{"formula": "cubic PtInGa", "sg": "F-43m", "xc": "DFT-r2SCAN", "bulk modulus K [GPa]": 117}
{"formula": "rhombohedral Li2YScCO2", "sg": "R3m", "xc": "DFT-r2SCAN", "bulk modulus K [GPa]": 125}
{"formula": "trigonal PtRe2O6", "sg": "P-31m", "xc": "DFT-r2SCAN", "bulk modulus K [GPa]": 263}
{"formula": "kesterite-type Cu2ZnGeTe4", "xc": "DFT-r2SCAN", "bulk modulus K [GPa]": 54}
{"formula": "beta-MnS", "xc": "DFT-r2SCAN", "bulk modulus K [GPa]": 60, "experimental value": "MnS (Fm-3m): bulk modulus = 72 GPa"}
{"formula": "Be2GaO2(BO3)", "sg": "Imma", "xc": "DFT-r2SCAN", "bulk modulus K [GPa]": 200}
{"formula": "NbNi4Zn", "sg": "F-43m", "xc": "DFT-r2SCAN", "bulk modulus K [GPa]": 212}
{"formula": "trigonal LiCo2Ga3", "sg": "P-3m1", "xc": "DFT-r2SCAN", "bulk modulus K [GPa]": 122}
{"formula": "ZnB4N4", "sg": "P-3m1", "xc": "DFT-r2SCAN", "bulk modulus K [GPa]": 114}
{"formula": "sulvanite Cu3NbTe4", "sg": "P-43m", "xc": "DFT-r2SCAN", "bulk modulus K [GPa]": 34}
{"formula": "cubic Zr6PtPb", "sg": "Pm-3", "xc": "DFT-r2SCAN", "bulk modulus K [GPa]": 117}
{"formula": "Sc2BeBSe", "sg": "P-6m2", "xc": "DFT-r2SCAN", "bulk modulus K [GPa]": 112}
{"formula": "monoclinic Cs3SrSiSe2S2I", "sg": "P21/c", "xc": "DFT-r2SCAN", "bulk modulus K [GPa]": 14}
{"formula": "monoclinic P4O6Se", "sg": "P21/c", "xc": "r²SCAN+rVV10", "bulk modulus K [GPa]": 12}
{"formula": "tetragonal CoZn3", "sg": "I4/mmm", "xc": "DFT-r2SCAN", "bulk modulus K [GPa]": 127}
{"formula": "hexagonal Ti3Ta2Ge3", "sg": "P63/mcm", "xc": "DFT-r2SCAN", "bulk modulus K [GPa]": 155}
{"formula": "orthorhombic Co7ZnB4", "sg": "Amm2", "xc": "DFT-r2SCAN", "bulk modulus K [GPa]": 246}
{"formula": "trigonal ScAl2MoO6", "sg": "P-3m1", "xc": "r²SCAN+U", "bulk modulus K [GPa]": 216}
{"formula": "rhombohedral MgWMo2N6", "sg": "R3m", "xc": "DFT-r2SCAN", "bulk modulus K [GPa]": 312}
{"formula": "rhombohedral MgHgO2", "sg": "R-3m", "xc": "DFT-r2SCAN", "bulk modulus K [GPa]": 107}
{"formula": "orthorhombic Ba2OsO5", "sg": "Pnma", "case": "no spin", "xc": "DFT-r2SCAN", "bulk modulus K [GPa]": 96}
{"formula": "PaReCo", "sg": "Imma", "xc": "DFT-r2SCAN", "bulk modulus K [GPa]": 180}
{"formula": "orthorhombic As2SeS2", "sg": "Pnma", "xc": "r²SCAN+rVV10", "bulk modulus K [GPa]": 18}
{"formula": "tetragonal TmS2", "sg": "P4/nmm", "xc": "r²SCAN+rVV10", "bulk modulus K [GPa]": 107}
{"formula": "hexagonal HfTiAlN", "sg": "P63mc", "xc": "DFT-PBEsol", "bulk modulus K [GPa]": 162}
{"formula": "tetragonal MgVO2", "sg": "I41/amd", "xc": "r²SCAN+U", "bulk modulus K [GPa]": 177}
{"formula": "Sr11GaBi6Sb3", "sg": "Iba2", "xc": "r²SCAN+rVV10", "bulk modulus K [GPa]": 34}
{"formula": "rhombohedral LiAgSe", "sg": "R-3m", "xc": "r²SCAN+D4", "bulk modulus K [GPa]": 52}
{"formula": "trigonal Sn3SbAs2", "sg": "P-3m1", "xc": "r²SCAN+rVV10", "bulk modulus K [GPa]": 69}
{"formula": "orthorhombic Fe2Pt3Sn", "sg": "Cmmm", "xc": "DFT-r2SCAN", "bulk modulus K [GPa]": 195}
{"formula": "orthorhombic PaOs2", "sg": "C2221", "xc": "DFT-r2SCAN", "bulk modulus K [GPa]": 249}
{"formula": "Pt6SbS11", "sg": "P2/m", "xc": "DFT-r2SCAN", "bulk modulus K [GPa]": 43}